Computed values

Task: estimate the harmonic transition-state theory on optB88-vdW//rev-vdW-DF2 result for the reaction Ti(CH3CH(CH3)O)2N* → Ti(CH3CH(CH3)O)2* + N* on N/Ti-terminated TiN(100) (remark: the same calculation in rev-vdW-DF2 missed its lab check on barriers).
Answer: log10(kf/s⁻¹) at 200 °C -16.9, log10(kf/s⁻¹) at 300 °C -11.7, log10(kf/s⁻¹) at 400 °C -8.0 and log10 of the reverse rate coefficient in s⁻¹ per surface site at 300 °C, for unit coverages of the reacting species 10.9

Q: What does r2SCAN+rVV10 give for Lu-doped layered hexagonal Al0.75Sc0.25N (4.17% of cation sites, layers held flat) (zero external stress, random alloy modelled by one Al34Sc12Lu2N48 SQS) (remark: not checked against measurements)?
A: The E − Ewz is 118.8 meV per formula unit.

Q: What does rev-vdW-DF2 give for the band of the O-H stretch of hydrogen-bonded OH bonded to two Hf (the higher in wavenumber of 2 such; one mode per cell) at the reacting site after the step O-H* + HfCl4 → O-HfCl3* + HCl on hydroxylated monoclinic HfO2(001), with 7.6 bridging OH per nm² (1.1 nm² cell) (remark: not checked against measurements; the product may have lower forms)?
A: The per-cell infrared absorption intensity for light polarized normal to the surface is 3.6 km/mol.

Q: What does optB88-vdW//rev-vdW-DF2 give for the reaction TaCp(CO)* → Ta(Cp)* + CO* on Al-terminated Al3Ta(110) (remark: the same calculation in rev-vdW-DF2 missed its lab check; a much lower path may exist; an earlier saddle may be higher)?
A: The energy barrier for the surface reaction from the adsorbed initial state is 1.68 eV.

Task: estimate the a collision-limit estimate on CCSD(T)//PBE0-D3(BJ) result for the gas-phase reaction [Ag(OtBu)]2 → 2 Ag(OtBu) (remark: not checked against measurements).
Answer: log10 k∞ (s⁻¹), upper bound, 200 °C -1.6, log10 k∞ (s⁻¹), upper bound, 300 °C 2.1 and log10 k∞ (s⁻¹), upper bound, 400 °C 4.7

Q: What does r2SCAN+rVV10 give for the etch step (*Si)GeBr3 + H(g) → *Si• + GeHBr3(g) (H• breaking the last Ge-Si back bond, from the Ge side) on H-terminated Si(111) with one H per top-layer Si atom (1.15 nm² supercell) (remark: not checked against measurements)?
A: The adsorption energy before reaction (negative if bound) is -0.06 eV and the reaction energy ΔE = E(separated products) − E(separated reactants) is -0.53 eV.

Task: estimate the LAK on r2SCAN geometries result for a metal with a share of the trapped electrons at an O vacancy (charge 0) in amorphous 1:1:2 indium-gallium-zinc oxide (remark: such values missed their lab check; a learned potential made the glass; some sites include a lasting rearrangement of the glass).
Answer: gallium-71 quadrupolar coupling magnitude C_Q averaged across 14 sites where the atom is gallium 17.6 MHz, minimum absolute ⁷¹Ga quadrupolar coupling constant C_Q among 14 sites where that atom is Ga 7.6 MHz, greatest absolute value of e²qQ/h (C_Q) for ⁷¹Ga among 14 such sites occupied by gallium 29.7 MHz and 1σ site-to-site scatter of the unsigned ⁷¹Ga quadrupole coupling C_Q (e²qQ/h) for 14 sites where the atom in question is Ga 6.6 MHz

Task: estimate the HSE06 result for Ge on Al's site in wurtzite AlN (space group P63mc) (charge +1).
Answer: Ge–N interatomic distance (4 closest N neighbours) 1.88 angstrom and Ge–N stretching force constant for the 4 nearest N neighbors 12.6 eV/Å²

Task: estimate the ωB97M-V//ωB97X-D3(BJ) result for gaseous InMe(OMe)2 (name: dimethoxo(methyl)indium).
Answer: O 2p character of the vertically ionized orbital 77 %, H 1s character of the vertically ionized orbital 14 %, C 2p character of the vertically ionized orbital 6 % and r_rms of the orbital vacated on vertical ionisation 2.2 angstrom

Task: estimate the LAK on r2SCAN geometries result for an O atom (bonded to 1 In and 3 Zn at 2.01 to 2.12 Å) in amorphous In-Zn oxide (In:Zn = 1:5) (defect-free, quenched sample 2) (remark: such values missed their lab check; a learned potential made the glass; the sign means little, as η is near 1).
Answer: ¹⁷O C_Q -2.81 MHz

Task: estimate the r²SCAN result for Sb substituting for Si at the metastable form of the coincidence interface of Si-terminated NiSi2(111) with O-terminated α-quartz SiO2(0001) (substituting for Si 2.2 Å from the interface plane, one solute atom per 0.88 nm², matched at 7:4 surface cells, rotated by 19.1°, SiO2 strained by 2.4% and 2.4%) (remark: not checked against measurements; an idealized interface, with no sites tried inside the SiO2; the partner has distorted; the clean interface may be only metastable).
Answer: energy of the segregated solute minus that of the solute on a substitutional site in bulk NiSi2 -1.57 eV

Task: estimate the ωB97X-D3(BJ) result for the gas-phase conversion of Ir(CH2CHCH2)(CO)3 to Ir(SiH3)(CO)3 via silylation by Si2H6 with release of SiH3CH2CHCH2.
Answer: d(Ir–Si) of the new bond in the first product 2.44 angstrom, Mayer bond order of the first product's new iridium–silicon bond 0.73, Hirshfeld stockholder charge on the first product's iridium atom -0.10 e, Si-C bond length in the second product (bond formed by the reaction) 1.88 angstrom, Mayer bond order of the second product's new silicon–carbon bond 1.03 and Hirshfeld charge at the Si center of the second product 0.31 e

Q: What does r²SCAN give for Zr at the Σ5 (210)[001] symmetric tilt grain boundary in fcc Cu (most stable site, one solute atom per 0.86 nm²)?
A: The closest Zr-Cu separation at the solute atom is 2.60 angstrom, the Bader charge of the Zr solute is 1.63 e and the volume of the Voronoi polyhedron around the Zr solute is 14.9 Å3.

Task: estimate the HSE06 result for W on In's site next to a vacancy of Ga in InGaZnO4 (space group P2/m) (Ga and Zn ordered in rows, charge +1, spin 1/2, on the In site with 6 O at a mean 2.19 Å, about C1 symmetry, nucleus: O with 2 Ga at 1.88 to 1.91 Å and 1 Zn at 2.00 Å, 2.59 Å from the atom with the most spin) (remark: not fully relaxed).
Answer: l = 1 component of the spin population in the atom's PAW sphere 0.032 electrons

Q: What does PBE0-D3(BJ)//ωB97X-D3(BJ) give for the gas-phase dissociation RhCp(CO) → RhCp + CO (remark: not checked against measurements; a ground state's spin is unsure)?
A: The D_0 is 2.02 eV.

Task: estimate the PBEsol result for gadolinium- and fluorine-doped tetragonal Hf0.5Zr0.5O2 (space group P42/nmc) with Gd on 6.25% of the cation sites and F on 3.12% of the anion sites (zero external stress, random alloy modelled by one Hf15Zr15Gd2O62F2 SQS) (remark: the same calculation in r2SCAN+rVV10 missed its lab check).
Answer: mean static dielectric constant at fixed strain 50.5, lowest principal static dielectric constant at constant strain 20.9, middle principal static relative permittivity at fixed strain 63.1 and largest principal static εr at constant strain 67.4

Task: estimate the r2SCAN ΔSCF on r2SCAN+rVV10 geometries result for a C atom (bonded to 3 H and O) of intact adsorbed MeOH on pristine Al(111) (θ = 0.91 nm⁻²) (remark: its lab check passed, but had no case like this).
Answer: binding energy of the C 1s photoemission line (zero at the Fermi level, calibrated using one measured line) 287.23 eV

Q: What does rev-vdW-DF2 give for the surface reaction CHCHCHCCH(a) → CHCHCCH(a) + CH(a) over Si-terminated IrSi(011) (axes b < a < c)?
A: The r‡(C–C), breaking bond is 2.43 angstrom, the magnitude of the imaginary vibrational wavenumber at the saddle point, slab kept rigid is 303 cm-1, the net charge on the adsorbate at the saddle point (Bader partitioning) is -2.28 e and the ZPE correction to Ea,fwd is -0.11 eV.

Task: estimate the a collision-limit estimate on CCSD(T)//PBE0-D3(BJ) result for the gas-phase reaction GaCl2(dmae) → GaCl2 + dmae (dmae: 2-dimethylaminoethoxo) (remark: not checked against measurements).
Answer: log10 k∞ (s⁻¹), upper bound, 200 °C -33.6, log10 k∞ (s⁻¹), upper bound, 300 °C -24.1 and log10 k∞ (s⁻¹), upper bound, 400 °C -17.5

Task: estimate the r²SCAN result for the intrinsic stacking fault on (111) in a random zinc-blende ZnSe0.75S0.25 alloy (without segregation).
Answer: fault-normal dilatation 0.021 angstrom

Q: What does RPBE//rev-vdW-DF2 give for the reaction Ru(acac)2(CO)2(g) + 4 Al(CH3)2Cl(g) + H2(g) → RuAl2(s) + 2 Al(CH3)Cl2(g) + 2 CH3CCC(CH3)O(g) + 2 CO(g) + 6 CH3(g) + 2 H2O(g) (acac: acetylacetonate) (remark: this method missed its lab check, putting depositions too far uphill)?
A: The electronic reaction energy ΔEr is 13.07 eV, the Gibbs free energy of reaction at 200 °C and 1 bar partial pressure of each gas is 6.51 eV, the Gibbs free energy of reaction at 300 °C and 1 bar partial pressure of each gas is 5.29 eV and the Gibbs free energy of reaction at 400 °C and 1 bar partial pressure of each gas is 4.07 eV.

Task: estimate the optB88-vdW//rev-vdW-DF2 result for SiCl adsorbed on Si-terminated CoSi2(111) precovered with 10.8 O per nm² (1.12 nm² cell) (remark: the same calculation in rev-vdW-DF2 missed its lab check on clean surfaces; the surface itself rearranges; the layer rearranges into a lower form than its reference; an adsorbed state may be short-lived; the layer has a lower arrangement that the search missed; may include a further rebuilding of the surface).
Answer: E_form (ref. SiH4(g), HCl(g), H2(g)) -1.14 eV and weakening of adsorption relative to the clean surface (positive if weaker) 0.14 eV

Q: What does ωB97X-D3(BJ) give for gaseous SnCl4(NHMe2)⁻ (doublet, anion of: tetrachloro(dimethylamine)tin)?
A: The zero-point energy is 2.701 eV.

Q: What does r2SCAN+rVV10 give for the reaction MoO2Cl2 → MoOCl* + O* + Cl* (in which further bonds part too) on bare Ru(0001) (1.01 nm² cell) (remark: the saddle may be that of another motion)?
A: The Bader charge of the reacting Mo atom at the transition state is 1.61 e and the Bader charge of the reacting O atom at the transition state is -0.91 e.